Calculated properties

[r2SCAN meta-GGA] In₂GaPSb₂(11-20) (P3m1), 4.4 Å thick film: mean distance to the nearest neighbour = 2.560 Å, distance between the film's outermost nuclei = 3.178 Å, shortest distance between two atoms = 2.493 Å
[r2SCAN meta-GGA] GePbC (P-3m1), (11-20) surface, 3.9 Å film: mean distance to the nearest neighbour = 1.977 Å, distance between the film's outermost nuclei = 2.030 Å, shortest distance between two atoms = 1.832 Å
[GGA-PBEsol] La₃RuIn, (10-10) thin film, slab thickness of about 13 Å, indexed in the ordered cell, La atoms nearest the surface replaced with Y: mean distance to the nearest neighbour = 2.879 Å, height between the outermost atoms = 10.93 Å, distance from a replaced site to the nearest atom of the rest of the film = 2.623 Å
[HSE06 hybrid DFT] Cu₄ZrS₄(001) (I-42m), 10.7 Å thick film: mean distance to the nearest neighbour = 2.331 Å, distance between the film's outermost nuclei = 8.152 Å, shortest distance between two atoms = 2.264 Å
[GGA-PBEsol] Ir₂RhCo₃(11-20) (P3m1), 5.3 Å thick film: mean distance to the nearest neighbour = 2.393 Å, distance between the film's outermost nuclei = 3.900 Å, shortest distance between two atoms = 2.303 Å
[r2SCAN meta-GGA] FrAgS(100) (Cmcm), 10.7 Å thick film: mean distance to the nearest neighbour = 2.780 Å, distance between the film's outermost nuclei = 7.248 Å, shortest distance between two atoms = 2.362 Å
[r2SCAN meta-GGA] Ru₂Pt₂NiAl₅(110) (P4/mmm), 8.6 Å thick film: mean distance to the nearest neighbour = 2.507 Å, distance between the film's outermost nuclei = 6.560 Å, shortest distance between two atoms = 2.411 Å
[r2SCAN meta-GGA] Ca3Pd2Au (P4/mmm), (110) surface, 9.9 Å film: mean distance to the nearest neighbour = 2.918 Å, distance between the film's outermost nuclei = 7.727 Å, shortest distance between two atoms = 2.847 Å